First-principles data

unsupported (001) nanosheet comprising 6 cationic layers of orthorhombic Pca21-HfO2, polar axis c, 1×2 cell, with 2 × (OH⁻ added on the positive face and H⁺ added on the negative face), doped with 1 Y for Hf and 1 interstitial H per 52 Å² cell, dopants in the outermost cation layer at the polarization's negative face by r²SCAN on r²SCAN+rVV10 geometries (remark: the same calculation in r2SCAN+rVV10 missed its lab check; includes a lasting rearrangement of the host with the dopants in the middle) -> segregation energy ΔE_seg (zero for Y at the film centre, negative = more stable) -1.698 eV per Y
a free-standing (01-12) film of 8 cation layers cut from α (corundum, R-3c) Al2O3, indexed on a 4.8 × 4.8 × 13.0 Å cell, 2×2 cell, bare, doped with 1 Y for Al per 97 Å² cell, dopants in the second cation layer by PBEsol on r²SCAN+rVV10 geometries (remark: the same calculation in r2SCAN+rVV10 missed its lab check) -> segregation energy ΔE_seg (zero for Y at the film centre, negative = more stable) -0.656 eV per Y
a free-standing (100) film of 6 cation layers cut from polar orthorhombic (Pca21) ZrO2, polar axis c, 1×2 cell, bare, doped with 2 Y for Zr and 1 O vacancy per 51 Å² cell, dopants in the second cation layer by r²SCAN on r²SCAN+rVV10 geometries (remark: the same calculation in r2SCAN+rVV10 missed its lab check; the doped film is only metastable; the doped film is only metastable with the dopants in the middle) -> segregation energy ΔE_seg (zero for Y at the film centre, negative = more stable) -0.109 eV per Y
a free-standing (100) film of 6 cation layers cut from polar orthorhombic (Pca21) Hf0.5Zr0.5O2, polar axis c, Hf and Zr in alternate planes, 1×2 cell, bare, doped with 2 Y for Hf and 1 O vacancy per 51 Å² cell, dopants in the outermost cation layer at the face with the lower vacuum level before doping by PBEsol on r²SCAN+rVV10 geometries (remark: the same calculation in r2SCAN+rVV10 missed its lab check; the doped film is only metastable; the doped film is only metastable with the dopants in the middle) -> segregation energy ΔE_seg (zero for Y at the film centre, negative = more stable) -0.434 eV per Y